When V_O defect in the interface region of a-SiO2 on a-InGaZnO4, interface model 2 (0.5 Å into the a-InGaZnO4 from interface 1) is calculated with TASK (remark: one site in one model; a metastable level in HSE06; the glass itself may hold the carrier; includes a wider rearrangement of the stack; the same calculation in HSE06 missed its lab check), the (+1/0) charge transition level above the VBM of amorphous InGaZnO4 is 1.70 eV.